compound & case & functional & r$_{min}$(S–Cu) measured from the solute [Å] & Bader charge of the sulfur solute [e] & Voronoi cell volume of the S solute [Å3] \\
\hline
sulfur at the Σ5 (001) twist grain boundary in face-centered cubic copper & lowest-energy site, one solute atom per 0.64 nm² & r2SCAN & 2.32 & -0.78 & 11.9 \\